Simulation summary

rutile SnO2 [P42/mnm] by PBEsol -> calculated energy band gap 0.6 eV [lab value: band gap = 3.6 eV (tetragonal)]
WReSSe3, two-dimensional crystal, +3% biaxial strain in its plane by PBE (remark: doubtful) -> workfunction 4.1 eV
ZnNi2O4 [Fd-3m], +1.2% biaxial strain in the (111) plane by PBE -> net magnetization 0.3 Bohr magnetons per atom
monoclinic TiSiO4 [P2], +3.6% biaxial strain in the (001) plane by MACE-MPA-0 (machine-learned potential) -> energy relative to the unstrained structure 6.429 meV/atom, mean in-plane stress (negative in compression) 2.081 GPa
monoclinic TiWN [Cm] by SCAN -> D(E) averaged from about 0.2 eV below to about 0.2 eV above EF 0.344 states/eV per atom
orthorhombic ordered Hf0.5Zr0.5O2 [Cmmm], at 12 GPa by PBEsol -> ⟨ε∞⟩ 4.938, orientationally averaged refractive index in the long-wavelength limit 2.222, lowest zone-centre optic mode frequency (negative when imaginary) -25.17 cm⁻¹
PbZnSe2 [R-3m] by PBEsol -> D(E) averaged from about 0.2 eV below to about 0.2 eV above EF 0.057 states/eV per atom, arithmetic mean of the Voigt and Reuss shear moduli 23.55 GPa, VRH Young's modulus 63.19 GPa, elastic stiffness coefficient c11 90.52 GPa, elastic stiffness coefficient c12 53.87 GPa, elastic stiffness coefficient c13 51.42 GPa
monoclinic ordered SnS0.25Se0.25Te1.5 [Pm], on the lattice of Mo4SSeTe6 by rev-vdW-DF2 -> mean NN distance 2.797 Å, Sn-site bond length averaged over the 6 nearest neighbours 2.991 Å